HSE06 predicts that CdSbP in C2 (+0.5% uniaxial strain along [100]) (remark: without LO-TO splitting) has a top zone-centre optical mode of 437 cm-1.

PET-OMat-S (machine-learned potential) gives VMo2Si6 in C222 a V/N of 13.3 Å^3/atom.

PBEsol predicts that Mn2Sc3Mg in P4/mmm (keeping the MgSc3Ru2 lattice) has a density of states within about 0.2 eV of the Fermi energy of 1.234 states/eV per atom, a spin polarisation near the Fermi level of -60.63 % and a max. atomic spin moment m_s of 1.941 Bohr magnetons.

r²SCAN+SOC predicts that In5Al3P8 in Cm (remark: doubtful: it includes the strain energy of another functional's geometry) has an E_f of -0.50 eV/atom.

HISS predicts that BeSiAs2 in Pna21 (remark: without LO-TO splitting) has a top zone-centre optical mode of 554 cm-1.

MACE-MPA-0 (machine-learned potential) predicts that AgSeO3 in P21/m (+3% biaxial strain in the (001) plane) has a V/N of 14.2 Å^3/atom.

LDA predicts that Fe2Si in P-3m1 ((0001) plane strained biaxially by +0.5%) has a V/N of 10.2 Å^3/atom.

PBEsol gives Zn2AgSc in Fm-3m a min. optical phonon freq. at Γ (imag. as negative) of 136.1 cm-1.

LDA gives InNi2 in Fd-3m (remark: without LO-TO splitting) a top zone-centre optical mode of 346 cm-1.

r2SCAN gives Al2GaLuO6 in R3m (remark: without LO-TO splitting) a top zone-centre optical mode of 733 cm-1.

CAM-B3LYP predicts that NbTlO3 in P4mm has a calculated direct gap E_g,dir of 6.415 eV.

r2SCAN gives TlRb4Br5 in I4 an ε_∞ (isotropic average) of 2.740, a directionally averaged long-wavelength refractive index of 1.655 and an extraordinary minus ordinary refractive index of 0.018.